Calculated properties

1. a-Ta$_2$O$_5$ slab with 4.7 surface OH per nm², reaction O-H* + HfCl4 → O-HfCl3* + HCl at a full inhibitor layer of acetic acid (bound by AcOH + OH* → C2H3O2* + H2O; 3.9 per nm²), less one molecule per cell,, 1.27 nm² cell, gas at 10 Pa: transition-state theory on HSE06-D3(BJ)//r2SCAN+rVV10 (remark: not checked against measurements; one patch of a glass that a learned potential made; other bonds change too; the slab has a lower form; with estimated vibrations) log10 of the reverse rate constant in s⁻¹ (250 °C) 9.0, Arrhenius activation energy of desorption of the gaseous product (250 °C) 0.47 eV, log10 of the rate constant of desorption of the gaseous product in s⁻¹ (250 °C) 10.9
2. OH/Mo(111) adsorption system: rev-vdW-DF2 (remark: this method missed its lab check) formation energy (against H2O(g) and H2(g)) -1.27 eV
3. Al3Sc (space group Pm-3m), Ti migration by the vacancy mechanism, on Al's site, paired with a vacancy of Al: RPBE on r2SCAN geometries (remark: not checked against measurements; an upper bound; activation energies built on it missed their lab check) migration barrier (in all three dimensions) 1.09 eV, top of the highest hop in which the guest moves (above the lowest guest-vacancy pair) 0.90 eV
4. O$_2$ on Ni/Si-terminated NiSi(111): detailed balance with unit sticking on r2SCAN+rVV10//rev-vdW-DF2 (remark: the same calculation in rev-vdW-DF2 missed its lab check on binding energies) log10 of the desorption rate constant in s⁻¹ (200 °C) -16.7, log10 of the desorption rate constant in s⁻¹ (300 °C) -11.0, log10 of the desorption rate constant in s⁻¹ (400 °C) -6.9
5. the gas-phase dissociative ionization e⁻ + In(NMe2)3 → In(NMe2)2⁺ + NMe2 + 2 e⁻: B2GP-PLYP-D3(BJ)//ωB97X-D3(BJ) (remark: not checked against measurements; a ground state's spin is unsure) thermochemical threshold energy at 0 K 8.67 eV
6. antipolar orthorhombic (Pbca) ZrO2 with Si on 12.5% of the cation sites, stress-free, one quasi-random Zr28Si4O64 cell: DFT (LDA) (remark: not checked against measurements; the monoclinic phase is strongly distorted; a more distorted form of the stress-free monoclinic phase is lower) energy relative to the monoclinic phase 65.6 meV per formula unit
7. diamond cubic Si (space group Fd-3m), vacancy of Si next to interstitial Cl, in its lowest form at each charge: DD-r2SCAN (remark: the spin is unsure) transition level above valence band (+1/0) 0.65 eV, pressure coefficient of the transition level's height above the valence band (+1/0) 9 meV/GPa, pressure coefficient of the transition level's depth below the conduction band (+1/0) -26 meV/GPa
8. Na–As pair (neutral atoms, isolated), lowest electronic state found, classical scattering by the repulsive part of the potential, by centre-of-mass energy: scalar-relativistic MP2 (remark: not checked against measurements) momentum-transfer cross section (at 100 eV) 2.91 Å², momentum-transfer cross section (at 300 eV) 1.72 Å², momentum-transfer cross section (at 1000 eV) 0.838 Å², momentum-transfer cross section (at 3000 eV) 0.381 Å²
9. TaC (tantalum carbide) (space group Fm$\bar{3}$m, #225), interstitial N diffusion: PBEsol + harmonic transition-state theory on rescaled r2SCAN geometries and vibrations (remark: not checked against measurements; most of the impurity would be trapped at vacancies, so a measured diffusivity would be lower) log10 of the diffusivity in m²/s (100 °C) -19.5, log10 of the diffusivity in m²/s (400 °C) -13.8, log10 of the diffusivity in m²/s (800 °C) -11.1, activation energy of diffusion (Arrhenius slope at 400 °C) 0.96 eV, log10 of the diffusion prefactor D0 in m²/s (400 °C) -6.6
10. CdS (cadmium sulfide) (space group P6$_3$mc, #186), growth-type intrinsic stacking fault (I1) on (0001), under 2% tensile biaxial strain in the plane: LDA on r2SCAN geometries step in an electron's potential energy across the fault (going towards the cation face) -0.052 eV
11. bare Cu(111) slab, reaction [C4H9O3P]H* + Hf(OtBu)4 → [C4H9O3P]Hf(OtBu)3* + tBuOH (Hf(OtBu)4 = tetrakis(tert-butoxo)hafnium) at a full inhibitor layer of butylphosphonic acid (bound by BuPO3H2 → PC4H10O3* + ½ H2; 5.4 per nm²), less one molecule per cell,, 1.48 nm² cell, gas at 10 Pa: transition-state theory on r2SCAN+rVV10 (remark: not checked against measurements; a chelated product may be lower; a higher saddle may lie on the way; a product has no bond to the surface, and might desorb; an unconfirmed saddle; the reference layer relaxed to a lower form; with estimated vibrations) log10 of the reverse rate constant in s⁻¹ (250 °C) -1.0
12. breakdown of CHCHO already adsorbed on ruthenium (10$\bar{1}$1) into HCO* and CH*: RPBE//rev-vdW-DF2 activation barrier from the adsorbed reactant 0.63 eV